Simulation summary

crystal  space group  system  functional  relative change in mean atomic volume [%]
W3Mo3Cr2N8  #156  Sn_Mo (site 2 of 3), 16.7% Sn  PBEsol  3.401